First-principles data

PBE+D3(BJ) run on InGaS3 (space group Cm), (010) surface, 5.8 Å film finished: EA = 4.0 eV
r2SCAN run on In3Al2AsSb4 (space group R3m), (11-20) surface, 4.4 Å film finished: EA = 3.7 eV